Computed values

Crystal, Space group, System, Theory, Remark, Result
Ti8Fe6IrRh, "I4/mmm, #139", -, WC, -, N(E) within ~0.4 eV of EF 0.760 states/eV per atom; spin polarisation of the electronic states near the Fermi level 26.07 %; largest on-site spin moment 0.522 Bohr magnetons
Ti8ZnC4, "I4/m, #87", -, DFT (LDA), "doubtful: the average over energy may be far from the value at the Fermi level itself, and can even change the other way", N(E) within ~0.4 eV of EF 0.722 states/eV per atom
NpSi2, C2/c, +3% biaxial strain in the (010) plane, N12, -, N(E) within ~0.4 eV of EF 1.683 states/eV per atom; largest on-site spin moment 3.543 Bohr magnetons
Ta2TiO6, "Cm, #8", -, DFT (LDA), -, N(E) within ~0.4 eV of EF 0.319 states/eV per atom
LaGa3, "I4/mmm, #139", using the YGa3 cell parameters, r2SCAN+SOC, -, N(E) within ~0.4 eV of EF 0.555 states/eV per atom
Nb6Au7, R-3m, -, r2SCAN+rVV10, -, N(E) within ~0.4 eV of EF 0.961 states/eV per atom
Ge5Si8C, "R3m, #160", (0001) in-plane biaxial strain of -2%, DFT (r2SCAN), -, N(E) within ~0.4 eV of EF 0.070 states/eV per atom; energy difference ΔE with respect to the unstrained lattice 11.04 meV atom⁻¹; average in-plane stress (tensile positive) -4.564 GPa
RuCuZn2, Fm-3m, -, DFT (r2SCAN), -, N(E) within ~0.4 eV of EF 0.425 states/eV per atom